We ran revTPSS on PbRuP2 (space group R3m) (at 4 GPa) and found that its density of states within about 0.2 eV of the Fermi energy is 0.604 states/eV per atom and its average vF is 4.812 10⁵ m/s.